Relaxed structures from a DFT study of an N vacancy near the interface of pseudomorphic Al0.5Ga0.5N on GaN(0001)

They can include metastable forms and reference structures, such as a clean host or a free molecule. Learned potentials proposed many of the starting structures, and made any amorphous part.

A periodic cell (Al80Ga240N319, net moment 1 μB), relaxed in HSE06:
639
Lattice="12.7344 11.0283 0 -12.7344 11.0283 0 0 0 25.6158" pbc="T T T"
N -9.555 12.898 0.612
N 0.003 1.845 0.719
N -4.774 4.598 0.68
N -1.584 4.602 0.725
N 1.596 4.6 0.682
N -6.369 7.355 0.679
N -3.179 7.357 0.725
N 0.002 7.357 0.68
N 3.191 7.366 0.731
N 6.373 7.368 0.689
N -11.138 10.115 0.721
N -7.964 10.116 0.673
N -4.775 10.114 0.723
N -1.595 10.113 0.681
N 1.593 10.118 0.727
N 4.776 10.117 0.683
N 7.966 10.12 0.727
N 11.144 10.113 0.679
N -6.365 12.876 0.724
N -3.188 12.869 0.682
N 0 12.872 0.726
N 3.182 12.87 0.681
N 6.372 12.873 0.726
N 9.553 12.871 0.68
N -4.773 15.63 0.686
N -1.59 15.628 0.726
N 1.59 15.625 0.68
N 4.779 15.628 0.725
N -3.179 18.388 0.728
N -0.001 18.382 0.681
N 3.186 18.384 0.723
N 4.804 4.622 0.782
Ga -3.185 3.679 1.333
Ga 0.007 3.682 1.345
Ga 3.197 3.694 1.326
Ga -4.779 6.435 1.333
Ga -1.584 6.442 1.347
Ga 1.595 6.446 1.338
Ga -9.545 9.195 1.344
Ga -6.373 9.193 1.331
Ga -3.179 9.198 1.346
Ga -0.005 9.195 1.335
Ga 6.367 9.201 1.339
Ga 9.558 9.199 1.348
Ga -1.599 11.949 1.334
Ga 11.14 11.948 1.332
Ga -11.133 11.962 1.326
Ga -7.967 11.958 1.312
Ga -4.773 11.954 1.346
Ga 1.596 11.957 1.348
Ga 4.772 11.952 1.335
Ga 7.967 11.958 1.349
Ga -3.188 14.707 1.335
Ga 0.004 14.711 1.347
Ga 3.179 14.706 1.333
Ga 6.375 14.712 1.347
Ga -4.778 17.466 1.339
Ga -1.587 17.468 1.348
Ga 1.587 17.461 1.333
Ga 4.781 17.467 1.346
Ga -0.004 20.219 1.333
Ga 4.79 6.461 1.367
Ga 3.19 9.206 1.351
Ga -6.349 14.714 1.359
N -3.183 3.68 3.294
N 0.005 3.682 3.3
N 3.183 3.678 3.289
N -4.776 6.437 3.294
N -1.588 6.439 3.303
N 1.593 6.438 3.296
N 4.779 6.449 3.32
N -9.548 9.195 3.298
N -6.37 9.194 3.291
N -3.182 9.195 3.302
N -0.001 9.194 3.296
N 3.186 9.2 3.307
N 6.368 9.198 3.3
N 9.555 9.197 3.304
N -11.134 11.956 3.285
N -7.966 11.954 3.277
N -4.775 11.951 3.302
N -1.594 11.95 3.296
N 1.593 11.954 3.304
N 4.775 11.953 3.296
N 7.964 11.955 3.304
N 11.144 11.951 3.293
N -6.358 14.707 3.315
N -3.184 14.707 3.297
N 0.002 14.71 3.303
N 3.183 14.708 3.295
N 6.371 14.71 3.303
N -4.775 17.466 3.3
N -1.589 17.467 3.304
N 1.591 17.464 3.294
N 4.778 17.466 3.301
N 0 20.222 3.293
Ga 0.004 1.841 3.925
Ga -4.773 4.6 3.933
Ga -1.59 4.599 3.93
Ga 1.596 4.6 3.932
Ga 4.778 4.601 3.926
Ga -6.366 7.357 3.932
Ga -3.184 7.356 3.93
Ga 0.002 7.358 3.935
Ga 3.183 7.361 3.938
Ga 6.373 7.362 3.942
Ga -11.141 10.115 3.923
Ga -7.959 10.117 3.926
Ga -4.776 10.112 3.929
Ga -1.591 10.114 3.934
Ga 1.591 10.115 3.933
Ga 4.778 10.117 3.937
Ga 7.961 10.116 3.933
Ga 11.145 10.115 3.933
Ga -9.549 12.873 3.931
Ga -6.37 12.868 3.929
Ga -3.184 12.871 3.934
Ga -0.002 12.87 3.931
Ga 3.185 12.872 3.935
Ga 6.368 12.871 3.932
Ga 9.555 12.872 3.934
Ga -4.771 15.629 3.94
Ga -1.592 15.627 3.932
Ga 1.593 15.628 3.934
Ga 4.775 15.627 3.93
Ga -3.182 18.385 3.933
Ga 0.002 18.385 3.933
Ga 3.183 18.384 3.929
N 0.002 1.841 5.885
N -4.774 4.598 5.891
N -1.591 4.598 5.889
N 1.593 4.599 5.89
N 4.775 4.598 5.889
N -6.367 7.356 5.89
N -3.184 7.355 5.89
N 0.001 7.356 5.893
N 3.182 7.357 5.896
N 6.37 7.357 5.899
N -11.142 10.114 5.884
N -7.959 10.114 5.886
N -4.776 10.111 5.889
N -1.592 10.112 5.892
N 1.591 10.113 5.892
N 4.776 10.113 5.895
N 7.96 10.113 5.893
N 11.144 10.113 5.891
N -9.55 12.87 5.888
N -6.369 12.867 5.889
N -3.184 12.869 5.892
N -0.001 12.869 5.891
N 3.184 12.87 5.893
N 6.368 12.87 5.891
N 9.553 12.87 5.891
N -4.774 15.627 5.897
N -1.592 15.626 5.891
N 1.592 15.626 5.892
N 4.775 15.626 5.89
N -3.183 18.384 5.892
N 0.001 18.384 5.891
N 3.183 18.384 5.888
Ga -3.182 3.68 6.524
Ga 0.001 3.678 6.523
Ga 3.185 3.68 6.523
Ga -4.775 6.437 6.524
Ga -1.592 6.436 6.525
Ga 1.592 6.436 6.527
Ga 4.776 6.436 6.525
Ga -9.551 9.194 6.52
Ga -6.368 9.194 6.522
Ga -3.184 9.193 6.524
Ga 0 9.194 6.526
Ga 3.183 9.195 6.528
Ga 6.368 9.195 6.528
Ga 9.551 9.194 6.526
Ga -7.959 11.95 6.524
Ga -4.777 11.949 6.524
Ga -11.142 11.95 6.523
Ga -1.592 11.95 6.525
Ga 1.591 11.951 6.526
Ga 4.776 11.951 6.527
Ga 7.96 11.951 6.525
Ga 11.145 11.951 6.523
Ga -6.368 14.706 6.523
Ga -3.183 14.707 6.527
Ga 0 14.707 6.525
Ga 3.184 14.708 6.525
Ga 6.367 14.707 6.525
Ga -4.773 17.465 6.529
Ga -1.591 17.464 6.525
Ga 1.593 17.465 6.524
Ga 4.775 17.464 6.523
Ga 0.002 20.222 6.522
N -3.184 3.678 8.482
N -0.001 3.677 8.483
N 3.183 3.677 8.481
N -4.776 6.435 8.482
N -1.593 6.434 8.485
N 1.591 6.434 8.483
N 4.775 6.435 8.486
N -9.552 9.192 8.481
N -6.368 9.192 8.48
N -3.185 9.191 8.484
N -0.001 9.192 8.484
N 3.183 9.192 8.488
N 6.367 9.193 8.486
N 9.55 9.192 8.486
N -11.143 11.949 8.482
N -7.96 11.949 8.481
N -4.777 11.948 8.484
N -1.592 11.949 8.483
N 1.591 11.949 8.486
N 4.775 11.949 8.484
N 7.959 11.949 8.485
N 11.143 11.949 8.481
N -6.368 14.705 8.484
N -3.184 14.705 8.484
N -0.001 14.706 8.486
N 3.183 14.706 8.483
N 6.367 14.706 8.485
N -4.775 17.463 8.486
N -1.593 17.463 8.485
N 1.591 17.463 8.482
N 4.775 17.463 8.483
N 0 20.22 8.48
Ga -0.002 1.839 9.117
Ga -4.775 4.597 9.116
Ga -1.593 4.596 9.118
Ga 1.592 4.597 9.116
Ga 4.774 4.596 9.118
Ga -6.367 7.354 9.114
Ga -3.185 7.353 9.118
Ga 0 7.354 9.117
Ga 3.182 7.353 9.119
Ga 6.367 7.354 9.117
Ga -11.144 10.11 9.117
Ga -7.959 10.111 9.114
Ga -4.778 10.11 9.117
Ga -1.592 10.111 9.116
Ga 1.59 10.11 9.12
Ga 4.776 10.112 9.118
Ga 7.958 10.11 9.12
Ga 11.143 10.111 9.115
Ga -9.55 12.868 9.115
Ga -6.369 12.867 9.117
Ga -3.184 12.868 9.116
Ga -0.002 12.867 9.119
Ga 3.184 12.868 9.117
Ga 6.366 12.867 9.119
Ga 9.552 12.868 9.115
Ga -4.775 15.625 9.116
Ga -1.594 15.624 9.119
Ga 1.592 15.625 9.116
Ga 4.774 15.624 9.118
Ga -3.185 18.381 9.12
Ga 0 18.382 9.115
Ga 3.182 18.381 9.116
N -0.004 1.836 11.077
N -4.774 4.596 11.073
N -1.595 4.593 11.078
N 1.593 4.596 11.073
N 4.771 4.593 11.078
N -6.366 7.353 11.072
N -3.187 7.35 11.079
N 0.001 7.353 11.074
N 3.179 7.351 11.08
N 6.368 7.353 11.075
N -11.147 10.107 11.077
N -7.958 10.11 11.071
N -4.779 10.107 11.078
N -1.591 10.11 11.074
N 1.588 10.107 11.081
N 4.776 10.11 11.075
N 7.955 10.108 11.08
N 11.143 10.11 11.072
N -9.55 12.867 11.072
N -6.371 12.864 11.078
N -3.183 12.867 11.074
N -0.004 12.864 11.08
N 3.184 12.867 11.074
N 6.363 12.865 11.079
N 9.552 12.867 11.073
N -4.775 15.624 11.073
N -1.596 15.621 11.08
N 1.592 15.624 11.073
N 4.772 15.621 11.078
N -3.188 18.379 11.08
N 0 18.381 11.072
N 3.18 18.378 11.077
Ga -3.187 3.674 11.716
Ga 0.001 3.677 11.705
Ga 3.18 3.674 11.716
Ga -4.779 6.431 11.716
Ga -1.591 6.434 11.706
Ga 1.588 6.431 11.717
Ga 4.775 6.434 11.707
Ga -9.551 9.19 11.703
Ga -6.371 9.188 11.715
Ga -3.183 9.191 11.706
Ga -0.004 9.188 11.718
Ga 3.184 9.19 11.707
Ga 6.363 9.188 11.718
Ga 9.551 9.191 11.706
Ga -11.142 11.948 11.704
Ga -7.963 11.945 11.715
Ga -4.775 11.948 11.705
Ga -1.596 11.945 11.717
Ga 1.592 11.948 11.707
Ga 4.772 11.946 11.717
Ga 7.959 11.948 11.706
Ga 11.139 11.945 11.715
Ga -6.367 14.705 11.705
Ga -3.188 14.703 11.717
Ga 0 14.705 11.706
Ga 3.18 14.703 11.716
Ga 6.368 14.705 11.706
Ga -4.78 17.459 11.718
Ga -1.592 17.462 11.706
Ga 1.588 17.459 11.715
Ga 4.776 17.462 11.704
Ga -0.004 20.216 11.715
N -3.215 3.657 13.684
N 0.029 3.692 13.659
N 3.151 3.656 13.683
N -4.806 6.414 13.684
N -1.562 6.449 13.661
N 1.56 6.414 13.685
N 4.803 6.449 13.661
N -9.522 9.205 13.657
N -6.398 9.17 13.682
N -3.154 9.206 13.66
N -0.032 9.171 13.685
N 3.212 9.206 13.662
N 6.335 9.17 13.686
N 9.579 9.206 13.661
N -7.99 11.928 13.682
N -1.624 11.928 13.685
N 4.743 11.928 13.685
N 11.11 11.928 13.683
N -11.114 11.963 13.658
N -4.747 11.963 13.66
N 1.62 11.963 13.661
N 7.988 11.963 13.661
N -6.339 14.721 13.659
N -3.217 14.685 13.685
N 0.028 14.72 13.661
N 3.151 14.685 13.684
N 6.397 14.72 13.66
N -4.809 17.442 13.686
N 1.559 17.442 13.683
N -1.564 17.477 13.66
N 4.805 17.477 13.659
N -0.033 20.198 13.682
Ga 0 1.838 14.276
Al -4.777 4.592 14.265
Ga -1.59 4.595 14.28
Al 1.589 4.592 14.265
Ga 4.776 4.595 14.279
Al -6.37 7.349 14.264
Al -0.002 7.349 14.267
Al 6.362 7.349 14.269
Ga -3.182 7.352 14.279
Ga 3.185 7.351 14.282
Ga -11.143 10.107 14.274
Al -7.962 10.105 14.262
Ga -4.775 10.109 14.278
Al -1.595 10.107 14.266
Ga 1.593 10.109 14.28
Al 4.772 10.107 14.267
Ga 7.959 10.109 14.28
Al 11.139 10.106 14.264
Al -9.554 12.863 14.263
Ga -6.366 12.867 14.278
Al -3.187 12.864 14.266
Ga 0 12.866 14.279
Al 3.18 12.864 14.266
Ga 6.368 12.866 14.279
Al 9.548 12.864 14.265
Al -4.78 15.62 14.268
Ga -1.593 15.622 14.28
Al 1.588 15.62 14.265
Ga 4.776 15.623 14.278
Ga -3.184 18.379 14.279
Al -0.004 18.377 14.264
Ga 3.184 18.379 14.276
N 0.025 1.853 16.234
N -4.808 4.573 16.162
N -1.563 4.609 16.238
N 1.557 4.573 16.161
N 4.8 4.608 16.236
N -6.4 7.329 16.16
N -0.033 7.33 16.164
N 6.33 7.329 16.166
N -3.155 7.366 16.238
N 3.211 7.365 16.241
N -11.117 10.119 16.231
N -7.993 10.084 16.157
N -4.748 10.124 16.236
N -1.626 10.088 16.163
N 1.619 10.123 16.238
N 4.741 10.088 16.163
N 7.984 10.123 16.238
N 11.107 10.087 16.16
N -9.586 12.842 16.159
N -3.219 12.846 16.163
N 3.149 12.845 16.162
N 9.516 12.845 16.162
N -6.34 12.882 16.236
N 0.026 12.88 16.238
N 6.394 12.88 16.237
N -4.814 15.601 16.165
N -1.568 15.636 16.238
N 1.556 15.601 16.162
N 4.803 15.636 16.236
N -3.159 18.393 16.238
N -0.036 18.357 16.16
N 3.21 18.392 16.234
Ga -3.193 3.668 16.806
Al 0.006 3.676 16.803
Ga 3.172 3.666 16.804
Ga -4.785 6.425 16.805
Al -1.587 6.433 16.803
Ga 1.582 6.422 16.81
Al 4.777 6.428 16.809
Al -9.548 9.188 16.796
Ga -6.377 9.181 16.802
Al -3.18 9.191 16.801
Ga -0.011 9.182 16.806
Al 3.187 9.19 16.803
Ga 6.355 9.181 16.807
Al 9.552 9.19 16.801
Al -11.143 11.944 16.792
Ga -7.967 11.936 16.797
Al -4.773 11.948 16.801
Ga -1.604 11.94 16.806
Al 1.595 11.948 16.802
Ga 4.764 11.939 16.806
Al 7.962 11.947 16.801
Ga 11.131 11.939 16.804
Al -6.37 14.706 16.808
Ga -3.199 14.697 16.809
Al 0.001 14.705 16.802
Ga 3.172 14.696 16.805
Al 6.372 14.705 16.801
Ga -4.789 17.452 16.809
Al -1.591 17.461 16.801
Ga 1.579 17.452 16.804
Al 4.779 17.461 16.799
Ga -0.013 20.208 16.802
N 0.037 3.692 18.7
N -1.558 6.448 18.698
N 4.803 6.438 18.706
N -9.519 9.202 18.69
N -3.151 9.207 18.696
N 3.216 9.207 18.697
N 9.58 9.205 18.696
N -11.119 11.955 18.682
N -4.745 11.964 18.696
N 1.623 11.965 18.696
N 7.991 11.964 18.696
N -6.348 14.723 18.705
N 0.028 14.722 18.696
N 6.401 14.721 18.696
N -1.564 17.476 18.696
N 4.809 17.477 18.694
N 3.147 3.644 18.759
N -3.213 3.655 18.767
N -4.806 6.411 18.764
N 1.56 6.406 18.771
N -6.398 9.165 18.761
N -0.033 9.169 18.766
N 6.331 9.167 18.766
N -7.986 11.917 18.752
N -1.627 11.927 18.766
N 4.742 11.927 18.765
N 11.108 11.924 18.764
N -3.226 14.684 18.769
N 3.149 14.684 18.765
N -4.812 17.438 18.768
N 1.556 17.438 18.763
N -0.038 20.193 18.761
Ga 0.007 1.838 19.33
Al -4.78 4.588 19.333
Ga -1.579 4.595 19.338
Al 1.595 4.58 19.345
Al -6.373 7.343 19.331
Al -0.005 7.345 19.334
Al 6.355 7.342 19.337
Ga -3.175 7.354 19.334
Ga 3.191 7.355 19.337
Ga -11.139 10.104 19.326
Al -7.966 10.097 19.326
Ga -4.769 10.111 19.333
Al -1.599 10.104 19.334
Ga 1.599 10.112 19.335
Al 4.768 10.104 19.335
Ga 7.963 10.11 19.335
Al 11.133 10.101 19.331
Al -9.56 12.844 19.308
Ga -6.363 12.869 19.334
Al -3.194 12.861 19.335
Ga 0.005 12.869 19.335
Al 3.176 12.861 19.334
Ga 6.374 12.868 19.334
Al 9.544 12.859 19.333
Al -4.795 15.616 19.343
Ga -1.592 15.624 19.336
Al 1.582 15.616 19.333
Ga 4.782 15.624 19.333
Ga -3.181 18.381 19.336
Al -0.011 18.37 19.331
Ga 3.189 18.379 19.331
Ga 4.76 4.584 19.365
N -4.806 4.572 21.227
N 1.569 4.567 21.243
N -6.4 7.324 21.224
N -0.034 7.332 21.226
N 6.324 7.327 21.227
N -7.991 10.069 21.218
N -1.629 10.089 21.226
N 4.739 10.09 21.227
N 11.104 10.085 21.225
N -9.59 12.777 21.18
N -3.225 12.845 21.228
N 3.147 12.845 21.226
N 9.516 12.844 21.226
N -4.833 15.599 21.237
N 1.552 15.599 21.226
N -0.042 18.35 21.224
N 0.03 1.851 21.294
N -1.553 4.608 21.303
N 4.759 4.59 21.336
N -3.151 7.368 21.296
N 3.212 7.375 21.297
N -11.121 10.104 21.288
N -4.747 10.126 21.295
N 1.62 10.129 21.296
N 7.987 10.125 21.296
N -6.344 12.883 21.297
N 0.026 12.883 21.296
N 6.398 12.883 21.296
N -1.573 15.636 21.297
N 4.806 15.637 21.295
N -3.16 18.395 21.297
N 3.212 18.388 21.292
Al -11.145 11.927 21.844
Ga -7.968 11.922 21.837
Ga -3.188 3.668 21.863
Al 0.021 3.676 21.871
Ga -4.783 6.424 21.862
Al -1.583 6.435 21.865
Ga 1.588 6.426 21.854
Al 4.77 6.431 21.876
Al -9.548 9.182 21.857
Ga -6.375 9.176 21.859
Al -3.179 9.193 21.864
Ga -0.011 9.186 21.862
Al 3.188 9.197 21.868
Ga 6.354 9.181 21.866
Al 9.552 9.191 21.865
Ga -1.607 11.943 21.864
Ga 4.765 11.942 21.864
Al 7.964 11.95 21.864
Ga 11.132 11.938 21.86
Al -4.777 11.951 21.866
Al 1.594 11.952 21.865
Al -6.395 14.708 21.887
Ga -3.21 14.698 21.867
Al -0.003 14.706 21.865
Ga 3.171 14.697 21.863
Al 6.374 14.706 21.864
Ga -4.795 17.454 21.868
Al -1.595 17.459 21.865
Ga 1.577 17.45 21.861
Al 4.781 17.459 21.862
Ga -0.017 20.201 21.859
Ga 3.136 3.57 21.975
N -11.129 11.931 23.744
N -3.203 3.662 23.823
N 0.08 3.709 23.771
N -4.806 6.415 23.822
N 1.562 6.444 23.814
N -1.552 6.458 23.761
N 4.828 6.514 23.761
N -9.516 9.203 23.754
N -6.4 9.167 23.819
N -3.151 9.215 23.76
N -0.037 9.182 23.822
N 3.217 9.228 23.763
N 6.341 9.191 23.825
N 9.586 9.214 23.761
N -7.988 11.917 23.802
N -1.633 11.934 23.823
N 4.742 11.937 23.823
N 11.113 11.933 23.821
N -4.752 11.976 23.761
N 1.624 11.976 23.761
N 7.999 11.977 23.76
N -6.386 14.747 23.783
N -3.238 14.69 23.826
N 0.027 14.727 23.761
N 3.149 14.688 23.822
N 6.408 14.728 23.76
N 1.556 17.44 23.821
N -4.811 17.45 23.827
N -1.562 17.479 23.761
N 4.813 17.48 23.758
N -0.043 20.187 23.82
Al -9.568 12.803 24.323
Ga 0.011 1.844 24.384
Al -4.772 4.595 24.397
Ga -1.572 4.606 24.39
Al 1.615 4.657 24.414
Ga 4.686 4.662 24.431
Al -6.369 7.348 24.396
Ga -3.178 7.359 24.388
Al -0.007 7.366 24.397
Ga 3.2 7.375 24.393
Al 6.375 7.374 24.405
Ga -11.146 10.085 24.386
Al -7.962 10.096 24.39
Ga -4.774 10.118 24.387
Al -1.599 10.115 24.397
Ga 1.596 10.122 24.39
Al 4.774 10.118 24.399
Ga 7.969 10.123 24.39
Al 11.139 10.109 24.396
Ga -6.374 12.889 24.388
Al -3.197 12.87 24.398
Ga 0 12.873 24.389
Al 3.179 12.869 24.398
Ga 6.375 12.874 24.389
Al 9.552 12.869 24.397
Al -4.806 15.63 24.403
Ga -1.599 15.626 24.389
Al 1.584 15.621 24.397
Ga 4.783 15.626 24.388
Ga -3.179 18.386 24.39
Al -0.009 18.371 24.397
Ga 3.189 18.377 24.386
